LiBeAs (P63mc) by BEEF-vdW → mh* (harmonic average over directions) 0.234 mₑ, C13 23.56 GPa, C33 136.5 GPa, C44 59.31 GPa
K3H2F (Immm), at 4.5 GPa by r2SCAN+D3(BJ) → lowest optical-branch frequency at the BZ center (negative for an imaginary mode) 112.4 cm-1, mean clamped-ion dielectric constant 2.458, isotropically averaged refractive index n(λ → ∞) 1.568
Ru4Zn2GaGe (P4/mmm) by r²SCAN → ΔHf -0.14 eV/atom
CaCdO2 (R-3m) by r²SCAN → lowest optical-branch frequency at the BZ center (negative for an imaginary mode) 133.6 cm-1, mean clamped-ion dielectric constant 4.260, κL (⊥ c, 300 K) 10.00 W/mK, isotropically averaged refractive index n(λ → ∞) 2.064, double refraction (ne − no) -0.041
Sc3AlGeO8 (Cm) by MACE-MPA-0+D3(BJ) (machine-learned potential) → θD from elastic constants 524.8 K
TaRh2Zn (I4/mmm) by PET-OMAD-S (machine-learned potential) → volume 14.3 A^3/atom
SrAl2PtPb (Fmm2) by HSE06 → volume 22.9 A^3/atom
RbGeSbI6 (P312) by PBEsol → effective mass of electrons 0.52 mₑ
Ti6HfNb2In3 (Cmmm), +2.4% biaxial strain in the (001) plane by PET-OMat-S (machine-learned potential) (remark: without LO-TO splitting) → highest optical phonon frequency at Γ 226 cm-1
NiAs-type IrSn by r²SCAN → C13 135.3 GPa, C33 310.3 GPa, C44 106.7 GPa, VRH Poisson's ratio 0.339, polycrystalline longitudinal sound velocity 4.389 km/s, aggregate shear-wave velocity VS 2.166 km/s
BaSrCaWO6 (I-4) by r²SCAN → D_calc 6.266 g/cm^3, nearest-neighbor distance averaged over all atoms 2.117 Å, lattice parameter a 5.846 Å, cell parameter along the c axis 8.451 Å, mean separation ⟨d⟩ between barium and its 12 closest neighbors 2.966 Å, mean separation ⟨d⟩ between strontium and its 12 closest neighbors 2.957 Å
Mn8BC3 (P422) by LAK (remark: doubtful: it includes the strain energy of another functional's geometry) → ΔE_mix vs. I4/mcm Mn2B and I4/mcm Mn2C 341.3 meV/atom
Ca2HfZrSbP3 (Pm), under biaxial strain of +1% in the (001) plane by r²SCAN → lowest optical-branch frequency at the BZ center (negative for an imaginary mode) 75.83 cm-1
B4PAs2Sb (Pmm2) by HISS+SOC → theoretical Eg (direct) 1.697 eV
Nb2Pt (I4/mcm) by PET-MAD-S 1.6 (machine-learned potential) (remark: without LO-TO splitting) → highest optical phonon frequency at Γ 264 cm-1
Ag2Cu2InSn (I4mm) by MACE-MPA-0 (machine-learned potential) (remark: without LO-TO splitting) → highest optical phonon frequency at Γ 156 cm-1
AlGa3P2Sb2 (C2) by HSE06 → theoretical E_gap 1.61 eV
HgInF5 (Cmcm) by LDA (remark: doubtful: it includes the strain energy of another functional's geometry) → ΔHf -2.18 eV/atom
HgSn4S5 (R-3m) by r²SCAN → volume 23.8 A^3/atom
WZrSiGe (Pmm2) by HSE06 (remark: doubtful: it includes the strain energy of another functional's geometry) → ΔHf -0.16 eV/atom
ScSbSe3 (P21/m) by PET-OMAD-S+D3(BJ) (machine-learned potential) → volume 24.3 A^3/atom
α-NaFeO2-type SrHfN2 by PBEsol → ΔHf -1.49 eV/atom
Heusler MnCo2Si (Fm-3m), under biaxial strain of -0.5% in the (001) plane by PBEsol → DOS near EF (about ±0.2 eV) 0.304 states/eV per atom, Fermi velocity averaged over the Fermi surface 5.081 10⁵ m/s, spin polarisation near the Fermi level 97.86 %, largest atomic spin magnetic moment 2.907 Bohr magnetons, E_strained − E_unstrained 0.513 meV/atom, mean biaxial stress (tension positive) -1.581 GPa [experimental value: unstrained MnCo2Si (Heusler, Fm-3m): ordered moment = 3.57 μB (for Mn)]
CsKTe (P4/nmm) by PBEsol → theoretical E_gap 1.99 eV